An O atom (neighbours Zn at 1.93 Å (which has 4 O), Zn at 1.98 Å (4 O), Zn at 2.05 Å (5 O), In at 2.09 Å (6 O)) in amorphous In-Zn-O with In:Zn = 1:3 (quenched structure 1, no defects) was studied in LAK ΔSCF on r²SCAN geometries (remark: not checked against measurements; a learned potential made the glass), where its core-electron binding energy shift ΔCEBE of O 1s from the O mean in the defect-free film equals 0.06 eV.

An O atom (neighbours Ga at 1.88 Å (which has 4 O), Zn at 1.99 Å (5 O), Zn at 2.18 Å (4 O), In at 2.23 Å (6 O); 2.59 Å from the defect) at interstitial H (charge -1; as H on metal; nearest metals Zn at 1.7 Å, In at 2.1 Å, Zn at 2.3 Å, Ga at 2.6 Å and In at 3.2 Å) in amorphous In-Ga-Zn oxide (In:Ga:Zn = 1:1:2) was studied in r²SCAN ΔSCF (remark: not checked against measurements; a learned potential made the glass; usually not the lowest form at this charge; without the cell's charged background, about 0.2 eV higher per unit of positive charge), where its core-electron binding energy shift ΔCEBE of O 1s from the O mean in the defect-free film equals 0.04 eV.